DFT results

1. Lu(SeO3)F (P21/m), interstitial H: r²SCAN with HSE06 band edges N$_{unpaired}$ (q = +1) 0.00, N$_{unpaired}$ (q = 0) 1, N$_{unpaired}$ (q = -1) 0.00
2. Zn2GeSiN4 (I-4), O on N's site: r²SCAN with HSE06 band edges (remark: further charges may be stable) N$_{unpaired}$ (q = +1) 0.00, N$_{unpaired}$ (q = 0) 1
3. Sr(SCN)$_{2}$ (C2/c, no. 15), point defect V$_{\mathrm{Sr}}$: r²SCAN with HSE06 band edges (remark: further charges may be stable) N$_{unpaired}$ (q = 0) 0.00, N$_{unpaired}$ (q = -1) 1, N$_{unpaired}$ (q = -2) 0.00
4. RbPaS$_{3}$ (Pm$\bar{3}$m, no. 221), point defect P$_{\mathrm{S}}$: r²SCAN+rVV10 with HSE06 band edges N$_{unpaired}$ (q = +3) 0.00, N$_{unpaired}$ (q = +2) 1, N$_{unpaired}$ (q = +1) 0.00, N$_{unpaired}$ (q = 0) 1, N$_{unpaired}$ (q = -1) 0.00
5. AgCuAl$_{2}$Te$_{4}$ (I$\bar{4}$, no. 82), point defect V$_{\mathrm{Al}}$, Wyckoff 2d, x = 0, y = 0.5, z = 0.75: r²SCAN+rVV10 with HSE06 band edges (remark: further charges may be stable) N$_{unpaired}$ (q = -1) 2, N$_{unpaired}$ (q = -2) 1, N$_{unpaired}$ (q = -3) 0.00
6. Ba$_{5}$Pt$_{2}$O$_{9}$ (P321, no. 150), point defect H$_{\mathrm{i}}$: r²SCAN with HSE06 band edges N$_{unpaired}$ (q = +1) 0.00, N$_{unpaired}$ (q = 0) 1, N$_{unpaired}$ (q = -1) 0.00
7. CaMg$_{3}$GeN$_{4}$ (Cm, no. 8), point defect V$_{\mathrm{Mg}}$, 2a (0.79, 0, 0.15): r²SCAN with HSE06 band edges N$_{unpaired}$ (q = -1) 1, N$_{unpaired}$ (q = -2) 0.00
8. AgHg$_{2}$AlTe$_{4}$ (I$\bar{4}$2m, no. 121), point defect Hg$_{\mathrm{Al}}$: r²SCAN+rVV10 with HSE06 band edges N$_{unpaired}$ (q = 0) 1, N$_{unpaired}$ (q = -1) 0.00
9. Sr$_{3}$WO$_{6}$ (R$\bar{3}$, no. 148), point defect La$_{\mathrm{Sr}}$: r²SCAN with HSE06 band edges (remark: further charges may be stable) N$_{unpaired}$ (q = +1) 0.00, N$_{unpaired}$ (q = 0) 1
10. cassiterite (SnO$_{2}$), point defect Ti$_{\mathrm{i}}$: r²SCAN with HSE06 band edges (remark: further charges may be stable) N$_{unpaired}$ (q = +4) 0.00, N$_{unpaired}$ (q = +3) 1
11. Cu$_{2}$WO$_{4}$ (P$\bar{1}$, no. 2), point defect H$_{\mathrm{i}}$: r²SCAN with HSE06 band edges N$_{unpaired}$ (q = +1) 0.00, N$_{unpaired}$ (q = 0) 1, N$_{unpaired}$ (q = -1) 0.00
12. SrBiO$_{2}$Br (Cmcm, no. 63), point defect V$_{\mathrm{Sr}}$: r²SCAN with HSE06 band edges N$_{unpaired}$ (q = -1) 1, N$_{unpaired}$ (q = -2) 0.00